* tetragonal ordered Ge₀.₅Sn₀.₅O₂ (P-4m2): DFT (PBEsol) volume 11 Å³/atom